Q: What does r2SCAN meta-GGA give for substitutional gallium on the silicon site in GeSiC (No. 119) (substitution level 1/10)?
A: The ΔE_sub is -0.45 eV.

Task: estimate the PET-OMat-S (machine-learned potential) result for substitutional germanium on the arsenic site in Cu9SbAs2S12 (No. 121) (substitution level 1/4).
Answer: ΔE_sub -1.13 eV

Q: What does GGA-PBEsol give for substitutional ruthenium on the antimony site in enargite-type Cu3SbS4 (substitution level 1/4)?
A: The ΔE_sub is 0.14 eV.

Task: estimate the SevenNet-l3i5 (machine-learned potential) result for substitutional aluminum on the tin site in TiRuIrSn (No. 119) (substitution level 1/8).
Answer: ΔE_sub -1.87 eV